First-principles data

At the PBEsol level, PbSrHfTiO6 [F-43m] (on the lattice of PbSrHfZrO6) shows an average nearest-neighbor distance of 2.202 Å and an avg. NN distance at the Ti site (6 neighbors) of 2.010 Å.

At the PBEsol level, an isolated sheet of Ga2SeS (-1% biaxial strain in its plane) shows a total energy per atom referenced to zero strain of 2.190 meV per atom and an average in-plane stress σ2D (+ tensile, − compressive) of -1.061 N/m.

According to MACE-MPA-0 (machine-learned potential), KTlCl2 [P-3m1] (on the lattice of KTlBr2) has a bulk modulus K of 15 GPa.

According to PBE, an isolated sheet of CaZnCl4 (+0.75% biaxial strain in its plane) has a VBM depth below vacuum of 7.91 eV.